Simulation summary

1. Zn4Mg2Se4TeS (space group Cm): LDA (remark: doubtful) directional harmonic mean hole mass ⟨1/m_h*⟩⁻¹ 0.417 m_e
2. titanium niobium nitride TiNb5N6 (space group R32): PBEsol lowest zone-center optical phonon frequency (negative if imaginary) 209.9 cm^-1, phonon-limited basal-plane resistivity at 300 K 22.00 micro-ohm cm, ρ_ph(300 K) along c 31.83 micro-ohm cm, electron-phonon coupling strength λ 0.192, mean free path of electrons at 300 K 8.457 nm